HfNi6Ge6 [P6/mmm], under biaxial strain of +1.5% in the (0001) plane, other dimensions fixed | MACE-MPA-0 (machine-learned potential) | strain energy 6.131 meV atom⁻¹ | mean in-plane stress (negative in compression) 4.562 GPa
Zr2TiMoS8 [P-3m1] | PBEsol+DMFT | largest screened d-shell local moment in the paramagnetic phase 0.378 μ_B | maximum equal-time d-shell moment 1.893 μ_B | quasiparticle mass renormalisation 1.352
Co4PdCu [P-6], uniaxially strained by +0.8% along [11-20] | PBEsol+DMFT | calculated bandgap 0.0 eV
AgHg2GaS2Se2 [Cm] | SevenNet-0+D3(BJ) (machine-learned potential) | Voigt–Reuss–Hill shear modulus 9.07 GPa | isotropic Young's modulus in the Voigt–Reuss–Hill (VRH) scheme 25.53 GPa | Poisson's ratio (Hill) 0.407 | longitudinal wave speed c_L in a polycrystal 2.958 km s⁻¹ | polycrystalline transverse sound velocity 1.171 km s⁻¹ | Θ_D (elastic) 134.9 K
SrBi2TiO6 [R3] | DD-r2SCANH (remark: doubtful: the result may have an error that comes from the set-up or the analysis) | median of the energy distribution of optical transitions 7.435 eV
MgHg8 [I4/mmm] | GGA-PBEsol | cell volume per atom 23 Å^3/atom
KHfTe2 [R3m] | TM | electronic DOS in a window of about ±0.2 eV centered on the Fermi energy 0.466 states/eV per atom | Fermi-surface average of v_F 4.823 10⁵ m/s
gamma′-Ni3Al, uniaxially strained by -1.6% along [111] | PET-OMat-S (machine-learned potential) | strain energy 2.863 meV atom⁻¹ | uniaxial stress (tension positive) -5.197 GPa
Rb2CdGeSe4 [I-4], I-4 ordering, 100% unlike pairs | GGA-PBEsol | cell volume per atom 31 Å^3/atom
SrCu3InSe4 [Ama2] | PBE0 | calculated bandgap 2.2 eV
ZrPt2S6 [C2/m], uniaxially strained by -1.5% along [010] | GLLB-SC | calculated bandgap 1.8 eV
BaCo2Ge [P63/mmc] | r²SCAN | net magnetization 0.8 μ_B/atom
LiHSe [P-1], with the lattice vectors of InHSe | HSE06+D3(BJ) | calculated bandgap 2.5 eV
Ca2MoRuO6 [C2/m] | GGA-PBEsol | cell volume per atom 11 Å^3/atom
FeCoCd [P3m1] | r²SCAN | net magnetization 1.5 μ_B/atom
NiAs-type BaO [P63/mmc] | GLLB-SC | calculated E_g (direct) 5.353 eV; vs experimental value: BaO (NaCl type, Fm-3m): smallest direct gap = 3.98 eV (single crystal, 2 K, direct gap at X point)
Fe6Al2O [Fm-3m], 120° spin structure | HSE | maximum local spin moment 2.675 μ_B
In5Al2N3P4 [R3m] | PET-OMAD-S (machine-learned potential) | elastic stiffness constant C44 33.24 GPa | Poisson's ratio (Hill) 0.313 | Vickers hardness (empirical model) 5.737 GPa | longitudinal wave speed c_L in a polycrystal 5.376 km s⁻¹ | polycrystalline transverse sound velocity 2.803 km s⁻¹ | Θ_D (elastic) 347.1 K
Cs2PbF2Br2Cl2 [Fmmm] | GGA-PBEsol | calculated bandgap 1.2 eV
PtS2 [R-3m] | HSE06+D3 | calculated E_g (direct) 2.294 eV
LaCu2BiO2S2 [Cmm2] | M05 | calculated E_g (direct) 3.119 eV | median of the energy distribution of optical transitions 7.540 eV
CsTaCl3 [P63/mmc] | SCAN (remark: doubtful: a missing or small moment may come from starting with too little spin, or none) | electronic DOS in a window of about ±0.2 eV centered on the Fermi energy 0.328 states/eV per atom
Rb4HfTe4 [I-42m] | LC-ωPBE | calculated bandgap 7.2 eV
Li3BiSe4 [I4/mmm] | GGA-PBEsol | cell volume per atom 21 Å^3/atom